Calculated properties

Task: estimate the PET-OMat-S (machine-learned potential) result for Tl3VSeS3 in R3m.
Answer: volume 29 Å^3/atom

Task: estimate the DFT-HSE06 result for Pb2ZnSnSe4 (lead zinc tin selenide) in P2/m.
Answer: volume 26 Å^3/atom

Task: estimate the PET-OMAD-S (machine-learned potential) result for Cu2HgSiSeTe3 in Cm (-2.4% [100] uniaxial strain).
Answer: volume 26 Å^3/atom

Task: estimate the DFT-r2SCAN result for Ti3Ge (titanium germanide) in Pm-3m.
Answer: volume 16 Å^3/atom

Q: What does DFT (LDA) give for Zn4SSe2Te in Amm2?
A: The volume is 22 Å^3/atom.

Task: estimate the PET-OMAD-S (machine-learned potential) result for ScInN2 in Pmmn (at 6 GPa).
Answer: volume 11 Å^3/atom

Task: estimate the DFT-r2SCAN result for the W-Mo-Ru compound WMoRu2 in I4/mmm.
Answer: volume 15 Å^3/atom

Q: What does PET-OMat-S+D3(BJ) (machine-learned potential) give for B3N2As in I-4m2 (at 7.5 GPa)?
A: The volume is 8 Å^3/atom.

Q: What does MACE-MPA-0 (machine-learned potential) give for CaCdCu4O6 (calcium cadmium copper oxide) in Pmm2?
A: The volume is 13 Å^3/atom.

Task: estimate the vdW-DF3-opt2 result for Y2CuAgSn in Amm2.
Answer: volume 22 Å^3/atom

Q: What does SevenNet-l3i5 (machine-learned potential) give for AlIn3AsBi3 in Pmm2?
A: The volume is 36 Å^3/atom.

Q: What does DFT-r2SCAN give for AlB2 (aluminum boride) in P6/mmm?
A: The volume is 8 Å^3/atom.